Computed values

SrMnCoP₂ in I4̄m2
functional: PBEsol
density of states within about 0.2 eV of the Fermi energy: 0.500 states/eV per atom